Calculated properties

Compound	Symmetry	Method	Formation energy per atom [eV atom⁻¹]
Ba₂Au	Fm-3m, No. 225	r2SCAN meta-GGA	-0.52